Formula & Symmetry & Case & Theory & Bader charge of In (ground state) [e] & Change in the Bader charge of In (from the perfect crystal) [e] \\
\hline
InGaZnO4 & P2/m & vacancy of In next to interstitial H, Ga and Zn ordered in rows, charge -2, on the In site with 6 O at 2.15 to 2.21 Å, atom: In with 6 O at 2.06 to 2.32 Å, 3.2 Å from the defect & r2SCAN & 1.93 & -0.01 \\